Calculated properties

V_O in low-density a-InGaZnO₄ (5.24 g/cm³), averaged over O sites with 1 In + 2 Zn neighbours; DFT (r2SCAN) (remark: a learned potential made the glass; not checked against measurements); site energy relative to the O-site mean in charge state +2: -0.35 eV